Computed values

With r²SCAN+rVV10, we obtain for Ba2GeSe4 (Ama2) a formation energy from the elements of -1.57 eV per atom. With r2SCAN, we obtain for Al1 Au1 Pd5 (#123) a N(EF) with SOC of 0.45 per eV per atom.